DFT results

Within DFT-HSE06, nitrogen on the oxygen site in β-gallia (O site, CN = 4 (Ga), d_avg = 2.01 Å, M = 1 μB (q = 0), 0 μB (q = -1), metastable at q = 0) (remark: such barriers missed their lab check, and real ones can be far lower) is found to have a classical electron-capture energy barrier from the crossing of the configuration-coordinate curves, initial charge 0 of 0.14 eV and a Marcus barrier for electron capture in charge state 0 of 0.23 eV.